First-principles data

distorted, bare (100) slab of cubic TaN, surface Ta atom (bonded to 5 N, and to O of the adsorbate; 0.6 Å below the adsorbate-free surface's top heavy atom) beside intact adsorbed iPrOH, surface coverage 0.65 nm⁻² / PBEsol ΔSCF on r²SCAN+rVV10 geometries (remark: its lab check passed, but had no case like this; the thin slab distorts; the surface is metastable, as it has a lower form; the slab is probably too thin, so it may be 0.4 eV off; its calibration, in a metal, may not carry over) / Ta 4f7/2 binding energy (referenced to the Fermi level, calibrated to one measured line) 23.77 eV